Computed values

Task: estimate the DFT (r2SCAN) result for the Cl1 Cu2 N2 Sc1 (11-20) surface in P-6m2, #187 (9.5 Å thick film).
Answer: electronic DOS in a window of about ±0.2 eV centered on the Fermi energy 0.750 states/eV per atom

Task: estimate the PBE+D3(BJ) result for Bi1 Br2 Cl2 Li1 in Cmmm, #65 (remark: without LO-TO splitting).
Answer: top zone-centre optical mode 263 1/cm